When a surface Si atom (bonded to 4 Ni and Si, and to Si of the adsorbate; 0.1 Å above the adsorbate-free surface's top heavy atom) beside intact adsorbed SiMeCl3 on clean NiSi(010) surface (indexed in Pnma with b as the shortest axis) (0.89 nm⁻² coverage) is calculated with RPBE ΔSCF on r2SCAN+rVV10 geometries (remark: its lab check passed, but had no case like this; the thin slab distorts; the surface is metastable, as it has a lower form; at best metastable, as a reacted form is lower), the core-level Si 2p3/2 binding energy (from the Fermi level, calibrated to one measured line) is 99.33 eV and the core-level Si 2p3/2 binding-energy shift (relative to the substrate's own line) is -0.35 eV.

When the reaction P-O + H2O → P-OH + H-O of one molecule with one P-O bond in BPSG (Si28B6P4O75 model, Si:B:P = 14:3:2) (one bond selected for low product energy, r = 1.58 Å, CN(attacked P) = 4 O, CN(leaving O) = 1 P + 1 Si, angle at the leaving atom 122°) is calculated with rev-vdW-DF2 on r2SCAN+rVV10 geometries (remark: not checked against measurements; the glass is a bond-switching model), the energy of the molecule beside the bond before it reacts (relative to the free gas and the empty glass) is -0.52 eV.

We ran r²SCAN on an additional iron atom in the amorphous SiO2 matrix (q = 0, average of the lowest-energy sites of the cells) (remark: not checked against measurements; a learned potential made the glass) and found that its solution energy (against bulk Fe) is 3.18 eV and its solution energy (against a free Fe atom) is -1.44 eV.

When S at the Σ3 (112)[1-10] symmetric tilt grain boundary (coherent twin) in bcc Mo (substituting for Mo, 2.74 solute atoms per nm²) is calculated with r²SCAN, the shortest S-Mo distance is 2.47 Å, the Bader charge of the S solute is -1.10 e and the expansion normal to the boundary, relative to the clean one is -0.09 Å.

When the reaction B-N + H2 → B-H + H-N of one molecule with one B-N bond in amorphous Si28B24N54C8H10 cell representing SiBCN with 8 at.% H (B bonded to 1 N and 2 C is attacked and N bonded to 1 B and 2 Si leaves, its back bonds at 98° and 130° to the one 1.46 Å bond chosen for a low TS) is calculated with rev-vdW-DF2 on r2SCAN+rVV10 geometries (remark: not checked against measurements; the glass is a bond-switching model; this glass's gap and easiest reactions may be those of defects), the energy of the molecule beside the bond before it reacts (relative to the free gas and the empty glass) is -0.19 eV.

We ran r2SCAN+rVV10 on fluorinated m-HfO2(-111) (18.3 F/nm²) with adsorbed W(CO)6 (0.76 intact molecules per nm²) (remark: not checked against measurements; the surface is metastable, as it has a lower form; a bond of the surface opens) and found that its adsorption energy (negative if bound) is -0.72 eV.

When hydroxylated MgO(111), with 13.1 bridging OH per nm² is calculated with r2SCAN+rVV10 (remark: a thin slab's edges, which may be those of its other face), the valence band maximum relative to the vacuum level is -3.82 eV.

When the C_i defect in ScAl7N8 in Cm (atomically ordered alloy, each species in equilibrium with its pure elemental phase) is calculated with r2SCAN with HSE06 band edges (remark: a lower state may be missing; not checked against measurements), the formation energy with Fermi level in mid gap is 5.23 eV and the most stable charge with Fermi level in mid gap is 1 e.

When an unsupported (-101) nanosheet comprising 8 cationic layers of m-Hf0.5Zr0.5O2 (P21/c) (alternating Hf and Zr planes, 3 NH3 adsorbed per 35 Å² cell on each surface) is calculated with PBEsol on r2SCAN+rVV10 geometries (remark: not checked against measurements; some molecules are loosely bound and turn easily; sensitive to the arrangement of H), the magnitude of the difference between its faces' vacuum levels is 0.00 eV.

When Hg on Si's site in 4H-SiC in P63mc (in its lowest form at each charge) is calculated with DD-r2SCAN (remark: not checked against measurements), the lowest principal value of the elastic dipole (positive if it expands the crystal) (charge -2, Fermi level at the valence band top) is 15.1 eV, the middle principal value of the elastic dipole (positive if it expands the crystal) (charge -2, Fermi level at the valence band top) is 15.1 eV and the highest principal value of the elastic dipole (positive if it expands the crystal) (charge -2, Fermi level at the valence band top) is 24.0 eV.

We ran harmonic transition-state theory on RPBE//rev-vdW-DF2 on AlH3I(ads) → AlH2I(ads) + H(ads) on Al3Sc(111) with mixed Al/Sc termination (remark: a pose with a barely broken bond is lower; the saddle has no imaginary mode on a rigid slab) and found that its log10 of the forward rate constant in s⁻¹ (200 °C) is 12.5, its log10 of the forward rate constant in s⁻¹ (300 °C) is 12.5 and its log10 of the forward rate constant in s⁻¹ (400 °C) is 12.5.

When 1,3-dimethylimidazol-2-ylidene adsorbed on hydroxylated anatase TiO2(001), with 4.7 terminal OH per nm² (coverage 0.78 per nm², reacted: C5H9N2 (with H from the surface, unbound)) is calculated with ωB97M-V//r2SCAN+rVV10 (remark: not checked against measurements; the real surface's reconstruction is left out; other products may be lower), the reactive adsorption energy from the gas (negative if exothermic) is -2.20 eV.